Simulation summary

[vdW-DF-C09] kieserite-type MgH2SeO5 (C2/c), neutral Mg antisite on the Se site, 36-site supercell, all Δμ = 0 relative to the elemental phases (remark: doubtful: it includes the strain energy of another functional's geometry): defect formation enthalpy ΔHf = 2.4 eV
[DFT-LDA] S2 Sb2 Te1 (Cm): hole eff. mass (directional harmonic avg.) = 0.159 m_0
[GGA-PBE] Si3N4, (0001) film, about 7 Å thick: valence band maximum below the vacuum level = 5.7 eV
[rigid-ion Morse (force field)] thortveitite-type scandium pyrogermanate: atomic volume = 13 Å^3/atom
[r²SCAN] copper thiophosphate (Pmn2_1), neutral H interstitial, supercell of 32 atoms: maximum change in position of a host atom = 0.583 Å
[r²SCAN] C14 YOs2 (P63/mmc), Hf substituting for Y, 8.33% Hf: DOS near EF (about ±0.4 eV) = 0.865 states/eV per atom
[GGA-PBE] manganese thiochromite (I4_1/amd), Al-for-Mn substitution, 1 out of 4 (remark: doubtful: the moment doesn't fit the electron count, so bands are partly filled on this k-mesh): M_tot per cell = 9.62 μB, largest local spin magnetic moment μ_spin = 4.039 μB
[WC] ordered InGa0.5Al0.5O3 (P-6m2), Si-for-Al substitution, 1 out of 4 (remark: doubtful: it includes the strain energy of another functional's geometry): ΔE_sub = 1.9 eV
[rev-vdW-DF2] Ir1 Ru1 (R-3m), (11-20) surface, 5.4 Å thin film: workfunction = 5.1 eV
[r²SCAN+rVV10] nickel bromide (R-3m), isolated sheet, 2-layer stack: largest local spin magnetic moment μ_spin = 1.537 μB
[GGA-PBE] tantalum pentoxide (Pmmn): formation enthalpy = -2.9 eV atom⁻¹ [expt.: Ta2O5 (phase not stated): formation enthalpy -2100 kJ/mol, or -3.1 eV/atom (298 K)]
[MACE-MPA-0+D3(BJ) (machine-learned potential)] ordered Pb2Hf0.5Zr0.5SnO6 (Amm2) (remark: doubtful: the cell and its end members may not have kept one structure): excess enthalpy over a mechanical mixture of Pmm2 Pb2ZrSnO6 and Pmm2 Pb2HfSnO6 = 0.596 meV per atom